Computed values

a single Ir adatom on Ir(111) by r²SCAN+rVV10 => closest Ir separation at the diffusion saddle point (lowest-barrier hop) 2.40 Å, saddle-point height over the outermost atom of the clean surface, lowest-energy hopping path 1.93 Å, net Bader charge at the saddle point of the lowest-energy hopping path -0.04 e, magnitude of the adatom's Hirshfeld magnetic moment (spin only) at the easiest hop's transition state 1.28 Bohr magnetons